Computed values

| formula | space group | system | method | remark | result |
|---|---|---|---|---|---|
| Al$_{3}$N$_{2}$P | P3m1, #156 | - | LDA+SOC | - | N(E) within ~0.2 eV of E$_{F}$ 0.115 states/eV per atom |
| MoHfC$_{2}$ | P$\bar{3}$m1, #164 | - | DFT (PBEsol) | - | N(E) within ~0.2 eV of E$_{F}$ 0.398 states/eV per atom; average v$_{F}$ 3.323 10⁵ m/s |
| ZrSnSe$_{4}$ | P2/m, #10 | - | PBE+D3(BJ) | doubtful: the k-mesh, or the interpolation on it, may be too coarse | N(E) within ~0.2 eV of E$_{F}$ 0.236 states/eV per atom |
| AlB2-type ZrB2 | P6/mmm | -2.4% biaxial strain in the (0001) plane | rSCAN | - | N(E) within ~0.2 eV of E$_{F}$ 0.092 states/eV per atom; E$_{strained}$ − E$_{unstrained}$ 21.83 meV/atom; direction-averaged in-plane stress σ$_{ip}$ (positive for tension) -14.69 GPa |